{"formula": "ReSTe", "sg": "I-4m2", "case": "neutral Te vacancy, 24-atom cell, from the pure elements", "xc": "DFT (PBE)", "formation energy [eV]": 2.22}
{"formula": "WMoC", "sg": "P3m1", "case": "neutral W vacancy, 27-atom cell, from the pure elements", "xc": "PET-OMat-S (machine-learned potential)", "formation energy [eV]": 2.22}
{"formula": "ordered Ge2.5Si0.5C", "sg": "P3m1, No. 156", "case": "neutral C vacancy defect (site 2 of 2), 32-atom cell, from the pure elements", "xc": "DFT (PBEsol)", "remark": "doubtful", "formation energy [eV]": -2.06}
{"formula": "Tl3AsSe2S", "sg": "Cm, No. 8", "case": "neutral As vacancy defect, 28-atom cell, from the pure elements", "xc": "DFT (r2SCAN)", "remark": "doubtful: it includes the strain energy of another functional's geometry", "formation energy [eV]": 2.18}
{"formula": "Mg3FeF8", "sg": "Cmmm", "case": "neutral F vacancy (site 1 of 3), 24-atom cell, from the pure elements", "xc": "DFT (PBEsol)", "formation energy [eV]": 5.87}
{"formula": "ordered MgGe0.5Si0.5N2", "sg": "Pc, No. 7", "case": "neutral N vacancy defect (site 3 of 4), 32-atom cell, from the pure elements", "xc": "MACE-MPA-0+D3(BJ) (machine-learned potential)", "formation energy [eV]": 3.54}
{"formula": "In5Sn", "sg": "R32", "case": "neutral O interstitial, under +2% of biaxial strain in the (0001) plane, 24-atom cell, Sn-rich", "xc": "DFT (r2SCAN)", "remark": "doubtful: it includes the strain energy of another functional's geometry", "formation energy [eV]": -1.85}
{"formula": "indium aluminum arsenide (In6AlAs7)", "sg": "P1, No. 1", "case": "neutral As vacancy defect (site 2 of 7), 28-atom cell, from the pure elements", "xc": "PET-MAD-S 1.6+D3(BJ) (machine-learned potential)", "formation energy [eV]": 2.58}
{"formula": "CaGaGe", "sg": "P63/mmc", "case": "neutral Ca vacancy (next to 6 Ge), 36-atom cell, from the pure elements", "xc": "PET-OMAD-S (machine-learned potential)", "formation energy [eV]": 2.67}
{"formula": "GeSi2N4", "sg": "Imma, No. 74", "case": "neutral Ge vacancy defect, 28-atom cell, from the pure elements", "xc": "DFT (PBEsol)", "formation energy [eV]": 7.10}
{"formula": "ordered InP0.8As0.2", "sg": "Cm, No. 8", "case": "neutral In vacancy defect (site 4 of 5), 30-atom cell, from the pure elements", "xc": "SCAN", "remark": "doubtful: it includes the strain energy of another functional's geometry", "formation energy [eV]": 4.79}
{"formula": "ordered In0.25Ga0.75Se0.25S0.75", "sg": "P3m1, No. 156", "case": "neutral Se vacancy defect, 32-atom cell, from the pure elements", "xc": "PET-OMAD-S (machine-learned potential)", "remark": "doubtful: it includes the strain energy of another functional's geometry", "formation energy [eV]": 2.69}
{"formula": "intermetallic Be3Cu", "sg": "C2/m, No. 12", "case": "neutral Be vacancy defect (site 1 of 3), 24-atom cell, Cu-rich", "xc": "PET-OMat-S (machine-learned potential)", "formation energy [eV]": 0.71}
{"formula": "ordered Ge0.25Si0.75O2", "sg": "Cmmm, No. 65", "case": "neutral O vacancy defect (site 2 of 3), 24-atom cell, from the pure elements", "xc": "MACE-MPA-0 (machine-learned potential)", "formation energy [eV]": 5.81}
{"formula": "intermetallic Ti2TaAl5", "sg": "P4/mmm, No. 123", "case": "neutral Ta vacancy defect, 32-atom cell, from the pure elements", "xc": "DFT (PBEsol)", "formation energy [eV]": 1.65}
{"formula": "ordered Ga0.25Al0.75N", "sg": "P-42m, No. 111", "case": "neutral Ga vacancy defect, under -3% of biaxial strain in the (001) plane, 32-atom cell, from the pure elements", "xc": "DFT (PBEsol)", "formation energy [eV]": 7.61}